Calculated properties

Within transition-state theory on r2SCAN+rVV10, the reaction [C4H10O3P]* + Mo(CO)6 → [C4H10O3P]Mo(CO)5* + CO at a full inhibitor layer of butylphosphonic acid (bound by BuPO3H2 → PC4H10O3* + ½ H2; 5.4 per nm²), less one molecule per cell, on W (110), bare (1.48 nm² surface unit cell, gas-phase pressure of 10 Pa) (remark: not checked against measurements; a higher saddle may lie on the way; from a constrained structure, not a true saddle; the reference layer relaxed to a lower form; the separated products may be too high; with estimated vibrations) is found to have a log10 of the net rate per site in s⁻¹, ignoring competing reactions (150 °C) of -19.2, a log10 of the net rate per site in s⁻¹, ignoring competing reactions (250 °C) of -16.0 and a log10 of the net rate per site in s⁻¹, ignoring competing reactions (350 °C) of -13.8. Within transition-state theory on r2SCAN+rVV10, the reaction O-H* + Ru(PhEt)(Et-chd) → O-Ru(Et-chd)(PhEt·H)* (Ru(PhEt)(Et-chd) = (1-ethyl-1,4-cyclohexadiene)(ethylbenzene)ruthenium) on a-HfO₂ slab with 6.7 surface OH per nm² (1.19 nm² surface unit cell, gas-phase pressure of 10 Pa) (remark: this method missed its lab check on sticking probabilities; a lower path may exist; crowded by its periodic images; one patch of a glass that a learned potential made; the product can fall back, so it assumes a further step that takes 1 s; with estimated vibrations) is found to have a log10 of the net rate per site in s⁻¹, ignoring competing reactions (150 °C) of -13.2, a log10 of the net rate per site in s⁻¹, ignoring competing reactions (250 °C) of -13.3, a log10 of the net rate per site in s⁻¹, ignoring competing reactions (350 °C) of -13.8 and a log10 of the net rate per site in s⁻¹, ignoring competing reactions (450 °C) of -14.2.